Computed values

At the PBEsol level, NaCl-type lanthanum monoantimonide shows a DOS near E_F (about ±0.2 eV) of 0.153 states/eV per atom, an average Fermi velocity of 5.018 10⁵ m/s and a total energy with respect to the P4/mmm structure of -227.5 meV per atom. According to r2SCAN, Mg2Hg3SeTe4 (No. 71) has a DOS near E_F (about ±0.2 eV) of 0.333 states/eV per atom.